wurtzite GaN, pair made of a Fe substitutional on Ga and an In substitutional on Ga (Fe_Ga–In_Ga), charge 0, spin 5/2, about Cs symmetry, nucleus: Ga with 4 N at 1.94 to 1.95 Å, 3.15 Å from the atom with the most spin, mean of 2 alike by PBEsol on HSE06 geometries (remark: the isotropic part lacks core polarization) -> gallium-69 contact hyperfine constant 10.0 MHz, axial hyperfine coupling constant b of ⁶⁹Ga (with A∥ = a + 2b) 1.19 MHz
monoclinic Ga2O3, pair made of a Be substitutional on Ga and an In substitutional on Ga (Be_Ga–In_Ga), charge +1, spin 1, on the Ga site with 4 O at a mean 1.84 Å and the Ga site with 6 O at a mean 2.00 Å, about C1 symmetry, nucleus: Ga with 6 O at 1.91 to 2.16 Å, 2.16 Å from the atom with the most spin by PBEsol on HSE06 geometries (remark: the isotropic part lacks core polarization) -> gallium-69 contact hyperfine constant -21.4 MHz, axial hyperfine coupling constant b of ⁶⁹Ga (with A∥ = a + 2b) -0.34 MHz
cubic GaP, pair made of a S substitutional on P and the Ga vacancy (S_P–V_Ga), charge -1, spin 1/2, about Cs symmetry, nucleus: Ga with 4 P at 2.37 to 2.41 Å, 2.37 Å from the atom with the most spin, mean of 2 alike by HSE06 hybrid DFT (remark: the isotropic part lacks core polarization) -> gallium-69 contact hyperfine constant 23.9 MHz, axial hyperfine coupling constant b of ⁶⁹Ga (with A∥ = a + 2b) 8.66 MHz